Simulation summary

Task: estimate the r²SCAN result for NiCrY₂Si₂C (Cm).
Answer: Ni NQCC (absolute value) 6.10 MHz, highest-frequency Ni NQR line 3.05 MHz, principal EFG component V_zz at the C site -2.44 ×10²¹ V/m² and asymmetry parameter η of the C EFG tensor 0.42

Q: What does r²SCAN give for TaGeAs (P4/nmm)?
A: The Ge NQCC (absolute value) is 58.5 MHz, the highest-frequency Ge NQR line is 9.75 MHz, the principal EFG component V_zz at the As site is -1.95 ×10²¹ V/m², the asymmetry parameter η of the As EFG tensor is 0.00, the As NQCC (absolute value) is 14.7 MHz and the highest-frequency As NQR line is 7.35 MHz.

Q: What does r²SCAN give for Cu₂ThSi₂ (I4/mmm)?
A: The Cu NQCC (absolute value) is 9.39 MHz, the highest-frequency Cu NQR line is 4.70 MHz, the principal EFG component V_zz at the Si site is 2.81 ×10²¹ V/m² and the asymmetry parameter η of the Si EFG tensor is 0.00.

Task: estimate the r²SCAN result for Cs4RbK3F8 (R-3m).
Answer: K NQCC (absolute value) 1.98 MHz and highest-frequency K NQR line 1.01 MHz

Task: estimate the r2SCAN+rVV10 result for HgBiRbTe₃ (Cmcm).
Answer: Bi NQCC (absolute value) 151 MHz and highest-frequency Bi NQR line 25.2 MHz

Q: What does r2SCAN+rVV10 give for C₈H₄Cl₂N₂ (C2/c)?
A: The Cl NQCC (absolute value) is 69.1 MHz and the highest-frequency Cl NQR line is 34.8 MHz.

Task: estimate the r²SCAN result for Ga₄InZn₃La₂ (P4̄m2).
Answer: In NQCC (absolute value) 156 MHz and highest-frequency In NQR line 25.9 MHz

Task: estimate the r²SCAN result for Na₃AsSO₃·7H₂O (P2₁).
Answer: S NQCC (absolute value) 35.2 MHz and highest-frequency S NQR line 17.6 MHz

Task: estimate the r²SCAN result for PtMoTi₂ (P4/mmm).
Answer: Mo NQCC (absolute value) 3.80 MHz and highest-frequency Mo NQR line 1.14 MHz

Q: What does r²SCAN give for PuLi₂K₂S₄ (C2/m)?
A: The Li NQCC (absolute value) is 0.033 MHz and the highest-frequency Li NQR line is 0.017 MHz.

Q: What does r2SCAN+rVV10 give for NbLiRb₂Se₄ (Fddd)?
A: The Li NQCC (absolute value) is 0.043 MHz, the highest-frequency Li NQR line is 0.022 MHz, the principal EFG component V_zz at the Nb site is -2.61 ×10²¹ V/m², the asymmetry parameter η of the Nb EFG tensor is 0.12, the Nb NQCC (absolute value) is 20.2 MHz and the highest-frequency Nb NQR line is 3.36 MHz.

Task: estimate the r2SCAN+rVV10 result for MoRbCsSeS₂ (C2/m).
Answer: Rb NQCC (absolute value) 7.76 MHz, highest-frequency Rb NQR line 3.89 MHz, principal EFG component V_zz at the Mo site -6.18 ×10²¹ V/m², asymmetry parameter η of the Mo EFG tensor 0.58, Mo NQCC (absolute value) 3.29 MHz and highest-frequency Mo NQR line 0.932 MHz